Computed values

NaSr2OsO6 in P21/c was studied in r²SCAN, where its maximum local moment m_max equals 0.42 Bohr magnetons, its μ_0M equals 0.09 T, its abs(P(E_F)) equals 100 % and its lowest energy among non-FM spin configurations, referenced to FM equals 6 meV per magnetic atom. VMnMgTe3 in #160 was studied in r²SCAN+rVV10, where its maximum local moment m_max equals 4.35 Bohr magnetons, its μ_0M equals 0.15 T and its lowest energy among non-FM spin configurations, referenced to FM equals -114 meV per magnetic atom. UAs2 in Pnma was studied in r²SCAN, where its maximum local moment m_max equals 2.04 Bohr magnetons, its μ_0M equals 0.36 T, its abs(P(E_F)) equals 68 % and its lowest energy among non-FM spin configurations, referenced to FM equals 6 meV per magnetic atom. In the lab, UAs2 (P4/nmm) shows an ordered moment of 1.61 μB (for U, neutron diffraction). Fe2Mn4Na5Sb6 in #1 was studied in r²SCAN, where its maximum local moment m_max equals 4.17 Bohr magnetons, its μ_0M equals 0.00 T and its lowest energy among non-FM spin configurations, referenced to FM equals -202 meV per magnetic atom. Sr6NiZn2 in I4/m was studied in r²SCAN, where its maximum local moment m_max equals 0.40 Bohr magnetons, its μ_0M equals 0.03 T, its abs(P(E_F)) equals 3 % and its lowest energy among non-FM spin configurations, referenced to FM equals 34 meV per magnetic atom. Within r²SCAN+U+rVV10, MoCrSr2O6 in #87 is found to have a maximum local moment m_max of 2.29 Bohr magnetons, a μ_0M of 0.00 T and a lowest energy among non-FM spin configurations, referenced to FM of -63 meV per magnetic atom. Within r²SCAN, MoWO3N in #7 is found to have a maximum local moment m_max of 1.28 Bohr magnetons, a μ_0M of 0.00 T and a lowest energy among non-FM spin configurations, referenced to FM of -190 meV per magnetic atom. USc4N5 in #139 was studied in r²SCAN, where its maximum local moment m_max equals 0.90 Bohr magnetons, its μ_0M equals 0.00 T, its abs(P(E_F)) equals 0.0 % and its lowest energy among non-FM spin configurations, referenced to FM equals -4 meV per magnetic atom. Within r²SCAN+rVV10, TiCr2O5 in #9 is found to have a maximum local moment m_max of 2.35 Bohr magnetons, a μ_0M of 0.00 T and a lowest energy among non-FM spin configurations, referenced to FM of -25 meV per magnetic atom. ReScEuH6 in #216 was studied in r²SCAN, where its maximum local moment m_max equals 6.57 Bohr magnetons, its μ_0M equals 0.91 T, its abs(P(E_F)) equals 100 % and its lowest energy among non-FM spin configurations, referenced to FM equals 24 meV per magnetic atom. MoNbI8 in #37 was studied in r²SCAN+rVV10, where its maximum local moment m_max equals 2.08 Bohr magnetons, its μ_0M equals 0.09 T and its lowest energy among non-FM spin configurations, referenced to FM equals 14 meV per magnetic atom. Within r²SCAN, pyrite-type iridium oxide is found to have a maximum local moment m_max of 0.28 Bohr magnetons, a μ_0M of 0.25 T, an abs(P(E_F)) of 22 % and a lowest energy among non-FM spin configurations, referenced to FM of 12 meV per magnetic atom.